DFT results

a 6-atom titanium nucleus on the clean TiC(100) surface (unreacted with the surface) was studied in RPBE (remark: the same calculation in r2SCAN+rVV10 missed its lab check; a larger cell may hold a lower, longer shape; rests on an intact structure that is metastable against reacting with the surface), where its energy of the heaped or upright form less the flat-lying form equals 0.37 eV.
Sb_3 supported on CH3-passivated Si(111), every top-layer Si atom capped by a single CH3 (unreacted with the surface) was studied in rev-vdW-DF2 (remark: the same calculation in r2SCAN+rVV10 missed its lab check; may include a change of the surface itself), where its energy of the heaped or upright form less the flat-lying form equals 0.08 eV.
Within r2SCAN+rVV10, Sb_5 cluster on bare TaN(100) with a distorted cubic structure of the substrate (unreacted with the surface) (remark: this method missed its lab check; a larger cell may hold a lower, longer shape; the slab's magnetism may be an artefact; a soft, vacancy-free slab, unlike the real crystal) is found to have an energy of the heaped or upright form less the flat-lying form of 0.71 eV.
Within rev-vdW-DF2, Mn_2 supported on single-layer h-BN (unreacted with the surface) (remark: the same calculation in r2SCAN+rVV10 missed its lab check) is found to have an energy of the heaped or upright form less the flat-lying form of -0.03 eV.
cluster of 4 Bi atoms on Cu(111) (unreacted with the surface) was studied in GGA-PBEsol (remark: the same calculation in r2SCAN+rVV10 missed its lab check; a larger cell may hold a lower, longer shape), where its energy of the heaped or upright form less the flat-lying form equals 2.03 eV.
a 6-atom Ag cluster on bare TiN(111), ending in Ti (unreacted with the surface) was studied in r2SCAN+rVV10 (remark: this method missed its lab check; a larger cell may hold a lower, longer shape; the slab's magnetism may be an artefact), where its energy of the heaped or upright form less the flat-lying form equals 1.11 eV.
Al_4/graphene (unreacted with the surface) was studied in r2SCAN+rVV10 (remark: this method missed its lab check), where its energy of the heaped or upright form less the flat-lying form equals 0.14 eV.
an adsorbed Al 5-mer on O-modified Ru(0001) (2×2 adlayer, θ = 1/4, hcp threefold sites) (unreacted with the surface) was studied in r2SCAN+rVV10 (remark: this method missed its lab check; a larger cell may hold a lower, longer shape; rests on an intact structure that is metastable against reacting with the surface; the slab's magnetism may be an artefact), where its energy of the heaped or upright form less the flat-lying form equals 1.08 eV.
Ru_5 on ML 1T-PtSe2 (unreacted with the surface) was studied in rev-vdW-DF2 (remark: the same calculation in r2SCAN+rVV10 missed its lab check; rests on an intact structure that is metastable against reacting with the surface; the flat form isn't level), where its energy of the heaped or upright form less the flat-lying form equals -0.67 eV.
Within RPBE, a 6-atom W cluster on W(110) (unreacted with the surface) (remark: the same calculation in r2SCAN+rVV10 missed its lab check) is found to have an energy of the heaped or upright form less the flat-lying form of 1.69 eV.
a 4-atom Co cluster on Pt(111) (unreacted with the surface) was studied in r2SCAN+rVV10 (remark: this method missed its lab check), where its energy of the heaped or upright form less the flat-lying form equals 0.96 eV.
a 6-atom Rh cluster on bare WC(0001), ending in W (unreacted with the surface) was studied in RPBE (remark: the same calculation in r2SCAN+rVV10 missed its lab check; a larger cell may hold a lower, longer shape), where its energy of the heaped or upright form less the flat-lying form equals 2.34 eV.